Calculations on Br4HfI2In2 (C2/m) with r2SCAN+rVV10 shifted to the HSE06 gap yield a long-wavelength refractive index of 2.29, a clamped-ion dielectric permittivity ε(∞) of 5.24, a n at 589 nm of 2.44, a long-wavelength Δn of 0.027, a birefringence at a wavelength of 589 nm of 0.031 and an Abbe number Vd of 10.
Calculations on Sr2FeWO6 (strontium iron tungsten oxide) (P-1) with r2SCAN+U shifted to the HSE06 gap yield a long-wavelength refractive index of 2.23, a clamped-ion dielectric permittivity ε(∞) of 4.98, a n at 589 nm of 2.57, a long-wavelength Δn of 0.055, a birefringence at a wavelength of 589 nm of 0.302 and a threshold energy for direct absorption of 1 per micrometer of 2.19 eV.
With r2SCAN+rVV10 shifted to the HSE06 gap, we obtain for Sr6N3I2Cl (P-3m1) a long-wavelength refractive index of 2.17, a clamped-ion dielectric permittivity ε(∞) of 4.70, a n at 589 nm of 2.29, a long-wavelength Δn of 0.041, a birefringence at a wavelength of 589 nm of 0.049 and an Abbe number Vd of 11.
Calculations on AsF6LiTl2 (Fm-3m) with r2SCAN shifted to the HSE06 gap yield a long-wavelength refractive index of 1.86, a clamped-ion dielectric permittivity ε(∞) of 3.47, a n at 589 nm of 1.90, an Abbe number Vd of 31, a threshold energy for direct absorption of 1 per micrometer of 5.31 eV and a calculated excess of the optical onset over the energy gap of 0.02 eV.
With r2SCAN+rVV10 shifted to the HSE06 gap, we obtain for CaIn2As2 (R-3m) a long-wavelength refractive index of 3.44, a clamped-ion dielectric permittivity ε(∞) of 11.8, a n at 589 nm of 4.02, a long-wavelength Δn of 0.360, a birefringence at a wavelength of 589 nm of 0.303 and a threshold energy for direct absorption of 1 per micrometer of 0.73 eV.
With r2SCAN shifted to the HSE06 gap, we obtain for C6Cs2N6OsZn (Fm-3m) a long-wavelength refractive index of 1.81, a clamped-ion dielectric permittivity ε(∞) of 3.27, a n at 589 nm of 1.85, an Abbe number Vd of 30, a threshold energy for direct absorption of 1 per micrometer of 5.73 eV and a calculated excess of the optical onset over the energy gap of 0.29 eV.
Calculations on ClIOU (R3m) with r2SCAN+rVV10 shifted to the HSE06 gap yield a long-wavelength refractive index of 2.30, a clamped-ion dielectric permittivity ε(∞) of 5.27, a n at 589 nm of 2.69, a long-wavelength Δn of 0.209, a birefringence at a wavelength of 589 nm of 0.492 and a threshold energy for direct absorption of 1 per micrometer of 2.01 eV.
Calculations on Rb3ScO3 (rubidium scandium oxide) (C2/m) with r2SCAN shifted to the HSE06 gap yield a long-wavelength refractive index of 1.70, a clamped-ion dielectric permittivity ε(∞) of 2.89, a n at 589 nm of 1.73, a long-wavelength Δn of 0.057, a birefringence at a wavelength of 589 nm of 0.060 and an Abbe number Vd of 34.
With r2SCAN+U shifted to the HSE06 gap, we obtain for Mg(VO)2(PO4)2 (P21/c) a long-wavelength refractive index of 1.85, a clamped-ion dielectric permittivity ε(∞) of 3.42, a n at 589 nm of 1.89, a long-wavelength Δn of 0.217, a birefringence at a wavelength of 589 nm of 0.243 and an Abbe number Vd of 29.
Calculations on FrCr5S8 (C2/m) with r2SCAN shifted to the HSE06 gap yield a long-wavelength refractive index of 2.85, a clamped-ion dielectric permittivity ε(∞) of 8.15, a n at 589 nm of 3.37, a long-wavelength Δn of 0.160, a birefringence at a wavelength of 589 nm of 0.160 and a threshold energy for direct absorption of 1 per micrometer of 2.21 eV.
With r2SCAN shifted to the HSE06 gap, we obtain for cubic AlNdO3 (remark: 4f levels left out) a long-wavelength refractive index of 2.02, a clamped-ion dielectric permittivity ε(∞) of 4.07, a n at 589 nm of 2.05, an Abbe number Vd of 45, a threshold energy for direct absorption of 1 per micrometer of 5.84 eV and a calculated excess of the optical onset over the energy gap of 1.51 eV.
Calculations on C3H10CuO8 (P-1) with r2SCAN+rVV10 shifted to the HSE06 gap yield a long-wavelength refractive index of 1.55, a clamped-ion dielectric permittivity ε(∞) of 2.40, a n at 589 nm of 1.56, a long-wavelength Δn of 0.153, a birefringence at a wavelength of 589 nm of 0.161 and an Abbe number Vd of 67.
Calculations on InLi3O8P2 (C2/m) with r2SCAN shifted to the HSE06 gap yield a long-wavelength refractive index of 1.67, a clamped-ion dielectric permittivity ε(∞) of 2.78, a n at 589 nm of 1.68, a long-wavelength Δn of 0.025, a birefringence at a wavelength of 589 nm of 0.027 and an Abbe number Vd of 71.
Calculations on Li2ZnS2 (lithium zinc sulfide) (P3m1) with r2SCAN shifted to the HSE06 gap yield a long-wavelength refractive index of 2.17, a clamped-ion dielectric permittivity ε(∞) of 4.71, a n at 589 nm of 2.25, a long-wavelength Δn of 0.012, a birefringence at a wavelength of 589 nm of 0.012 and an Abbe number Vd of 20.
Calculations on Na3USn2S6 (C2/m) with r2SCAN shifted to the HSE06 gap yield a long-wavelength refractive index of 2.68, a clamped-ion dielectric permittivity ε(∞) of 7.20, a n at 589 nm of 3.08, a long-wavelength Δn of 0.416, a birefringence at a wavelength of 589 nm of 0.747 and a threshold energy for direct absorption of 1 per micrometer of 1.76 eV.
Calculations on C6H17NO2P2 (P-1) with r2SCAN+rVV10 shifted to the HSE06 gap yield a long-wavelength refractive index of 1.63, a clamped-ion dielectric permittivity ε(∞) of 2.64, a n at 589 nm of 1.64, a long-wavelength Δn of 0.009, a birefringence at a wavelength of 589 nm of 0.008 and an Abbe number Vd of 62.